Calculated properties

MgPb4S5 (R-3m) by r2SCAN+rVV10 => lowest zone-centre optical mode frequency 34 1/cm, maximum phonon frequency ω_max at Γ (with NAC) 309 1/cm, average polar-mode frequency ⟨ω⟩ 84 1/cm
MoWS8 (P1) by r2SCAN+rVV10 => lowest zone-centre optical mode frequency 17 1/cm, maximum phonon frequency ω_max at Γ (with NAC) 478 1/cm, max. principal static dielectric constant ε_s 8.7
α-gadolinium metaborate by DFT (r2SCAN) => lowest zone-centre optical mode frequency 99 1/cm
Sn2Ti5Cu7Na14O28 (C2/m) by r2SCAN+U => lowest zone-centre optical mode frequency 92 1/cm
Ti2CoCaO6 (P42/nmc) by r2SCAN+U => lowest zone-centre optical mode frequency 80 1/cm
TiTaVO6 (P42nm) by DFT (r2SCAN) => lowest zone-centre optical mode frequency -176 1/cm
hafnium selenite (P-3) by r2SCAN+rVV10 => lowest zone-centre optical mode frequency 72 1/cm, maximum phonon frequency ω_max at Γ (with NAC) 943 1/cm
CrVO4 (C2/m) by r2SCAN+U => lowest zone-centre optical mode frequency 67 1/cm